Computed values

PBEsol predicts that CsKWBr6 (F-43m) has a theoretical density of 4.938 g cm⁻³, a mean nearest-neighbour (NN) spacing of 2.773 Å, an a-axis lattice constant of 10.40 Å and a ⟨d⟩ from the W site to its 6 NNs of 2.515 Å.

r2SCAN+D3(BJ) gives ZnN3 (#14) a theoretical density of 3.319 g cm⁻³, a mean nearest-neighbour (NN) spacing of 1.409 Å, an a-axis lattice constant of 3.725 Å, a lattice parameter b of 11.01 Å, a unit-cell parameter c of 5.840 Å and a conventional unit-cell parameter β of 116.1 deg.

r2SCAN predicts that In4BNP4 (#160) has a theoretical density of 4.867 g cm⁻³, a mean nearest-neighbour (NN) spacing of 2.270 Å, an a-axis lattice constant of 3.862 Å, a unit-cell parameter c of 48.18 Å and an average In-site bond length (first coordination sphere) of 2.421 Å.

r2SCAN gives Pd6AuLi (#123) a theoretical density of 11.74 g cm⁻³, a mean nearest-neighbour (NN) spacing of 2.723 Å, an a-axis lattice constant of 3.911 Å, a unit-cell parameter c of 7.791 Å and a ⟨d⟩ from the Li site to its 12 NNs of 2.728 Å.

r2SCAN gives Pb4Rh2Au2CN (I4/mmm) a theoretical density of 11.56 g cm⁻³, a mean nearest-neighbour (NN) spacing of 2.405 Å, an a-axis lattice constant of 7.388 Å, a unit-cell parameter c of 7.657 Å and a ⟨d⟩ from the Pb site to its 2 NNs of 2.612 Å.

PBEsol gives Au3Sn (Fm-3m) a theoretical density of 15.75 g cm⁻³, a mean nearest-neighbour (NN) spacing of 2.896 Å, an a-axis lattice constant of 6.688 Å and a ⟨d⟩ from the Au site to its 8 NNs of 2.896 Å.

r2SCAN gives ordered GaP0.4As0.2Sb0.4 (#160) a theoretical density of 5.023 g cm⁻³, a mean nearest-neighbour (NN) spacing of 2.453 Å, an a-axis lattice constant of 4.084 Å, a unit-cell parameter c of 100.1 Å and a ⟨d⟩ from the Ga site to its 4 NNs of 2.504 Å.

r2SCAN gives MgAg2SnS4 (#121) a theoretical density of 4.244 g cm⁻³, a mean nearest-neighbour (NN) spacing of 2.457 Å, an a-axis lattice constant of 5.651 Å, a unit-cell parameter c of 11.94 Å and a ⟨d⟩ from the Ag site to its 4 NNs of 2.547 Å.

r2SCAN gives SrSnV2O8 (#164) a theoretical density of 3.915 g cm⁻³, a mean nearest-neighbour (NN) spacing of 1.804 Å, a unit-cell parameter c of 6.886 Å and a ⟨d⟩ from the Sn site to its 6 NNs of 2.035 Å.

r2SCAN gives AgBi2PSe2 (I-4m2) a theoretical density of 6.077 g cm⁻³, a mean nearest-neighbour (NN) spacing of 2.737 Å, an a-axis lattice constant of 4.590 Å and a ⟨d⟩ from the Bi site to its 4 NNs of 2.828 Å.

r2SCAN predicts that CsVBr6 (#216) has a theoretical density of 3.673 g cm⁻³, a mean nearest-neighbour (NN) spacing of 2.606 Å, an a-axis lattice constant of 10.62 Å and an average Br-site bond length (first coordination sphere) of 2.441 Å.

PBEsol predicts that Ga2AlTe4 (#39) has a theoretical density of 5.212 g cm⁻³, a mean nearest-neighbour (NN) spacing of 2.647 Å, an a-axis lattice constant of 9.398 Å, a lattice parameter b of 8.353 Å and a unit-cell parameter c of 10.99 Å.

HSE06+D3 predicts that C4H6N2O2Ge (#59) has a theoretical density of 1.806 g cm⁻³, a mean nearest-neighbour (NN) spacing of 1.176 Å, an a-axis lattice constant of 7.098 Å, a lattice parameter b of 9.038 Å, a unit-cell parameter c of 5.353 Å and an average O-site bond length (first coordination sphere) of 1.181 Å.

r2SCAN gives Mg3Y2LuN3O3 (#12) a theoretical density of 5.745 g cm⁻³, a mean nearest-neighbour (NN) spacing of 2.244 Å, an a-axis lattice constant of 10.15 Å, a lattice parameter b of 4.700 Å, a unit-cell parameter c of 6.506 Å and a conventional unit-cell parameter β of 106.2 deg.

r2SCAN gives CoCu2 (#164) a theoretical density of 9.111 g cm⁻³, a mean nearest-neighbour (NN) spacing of 2.491 Å, an a-axis lattice constant of 2.491 Å, a unit-cell parameter c of 6.307 Å and a ⟨d⟩ from the Co site to its 12 NNs of 2.519 Å.

PBEsol predicts that A15 Zr3Sn (#223) has a theoretical density of 7.559 g cm⁻³, a mean nearest-neighbour (NN) spacing of 2.865 Å, an a-axis lattice constant of 5.565 Å and a ⟨d⟩ from the Zr site to its 14 NNs of 3.234 Å. Measurements on Zr3Sn (Pm-3n) find a = 5.634 Å (beta-W type, Guinier X-ray diffraction).

r2SCAN gives KAgCl3 (#167) (R3c before relaxation) a theoretical density of 3.292 g cm⁻³, a mean nearest-neighbour (NN) spacing of 2.684 Å, an a-axis lattice constant of 7.160 Å, a unit-cell parameter c of 17.27 Å and a min. NN distance for Ag of 2.538 Å.

r2SCAN predicts that MoRuSi (#187) has a theoretical density of 8.957 g cm⁻³, a mean nearest-neighbour (NN) spacing of 2.523 Å, an a-axis lattice constant of 4.151 Å, a unit-cell parameter c of 2.796 Å and a ⟨d⟩ from the Si site to its 3 NNs of 2.397 Å.

r2SCAN+D3(BJ) gives TaPtSe4 (#15) a theoretical density of 8.454 g cm⁻³, a mean nearest-neighbour (NN) spacing of 2.547 Å, an a-axis lattice constant of 12.59 Å, a lattice parameter b of 7.258 Å, a unit-cell parameter c of 11.89 Å and a conventional unit-cell parameter β of 90.09 deg.

r2SCAN predicts that YLu2As3 (I4/mmm) has a theoretical density of 7.794 g cm⁻³, a mean nearest-neighbour (NN) spacing of 2.845 Å, an a-axis lattice constant of 4.055 Å, a unit-cell parameter c of 17.20 Å and a ⟨d⟩ from the Lu site to its 6 NNs of 2.863 Å.

r2SCAN gives ordered HgS0.5Se0.5 (#59) a theoretical density of 9.454 g cm⁻³, a mean nearest-neighbour (NN) spacing of 2.761 Å, an a-axis lattice constant of 3.952 Å, a lattice parameter b of 5.742 Å, a unit-cell parameter c of 7.929 Å and a ⟨d⟩ from the Hg site to its 6 NNs of 2.823 Å.

r2SCAN predicts that HgCoS2 (#194) has a theoretical density of 7.319 g cm⁻³, a mean nearest-neighbour (NN) spacing of 2.337 Å, an a-axis lattice constant of 3.372 Å, a unit-cell parameter c of 14.91 Å and a ⟨d⟩ from the Hg site to its 2 NNs of 2.609 Å.

r2SCAN gives SbScO3 (#160) a theoretical density of 4.800 g cm⁻³, a mean nearest-neighbour (NN) spacing of 2.013 Å, an a-axis lattice constant of 5.867 Å, a unit-cell parameter c of 7.477 Å and a ⟨d⟩ from the Sc site to its 5 NNs of 2.122 Å.

r2SCAN predicts that K2TaBr6 (#225) (ε_biax = +0.75% in the (001) plane) has a theoretical density of 4.241 g cm⁻³, a mean nearest-neighbour (NN) spacing of 2.814 Å, a shortest center-to-vertex distance in the Ta coordination polyhedron of 2.556 Å, a longest Ta bond length in the first coordination shell of 2.564 Å and a strain component in the direction normal to (001) of -0.834 %.